Calculated properties

GGA-PBEsol gives ErNi2Si2 in I4/mmm (+1.5% biaxial strain in the (100) plane) an electronic DOS in a window of about ±0.2 eV centered on the Fermi energy of 1.499 states/eV per atom, a degree of spin polarisation around E$_{F}$ of -54.01 %, a max. atomic spin moment m$_{s}$ of 2.576 Bohr magnetons and a half-trace of the in-plane stress tensor (compression negative) of 3.346 GPa.
PW91 gives CaZn$_{2}$Ga$_{2}$ in No. 129 (constrained to the BaZn$_{2}$Ga$_{2}$ lattice) an electronic DOS in a window of about ±0.2 eV centered on the Fermi energy of 0.395 states/eV per atom.
GGA-PBE predicts that PbHfH$_{6}$ in No. 166 (constrained to the BaHfH$_{6}$ lattice) has an electronic DOS in a window of about ±0.2 eV centered on the Fermi energy of 0.266 states/eV per atom.
rev-vdW-DF2 predicts that HfPdSe4 in P2/m (-1.5% biaxial strain in the (100) plane) has an electronic DOS in a window of about ±0.2 eV centered on the Fermi energy of 0.301 states/eV per atom, an energy relative to the unstrained structure of 3.164 meV per atom and a half-trace of the in-plane stress tensor (compression negative) of -1.333 GPa.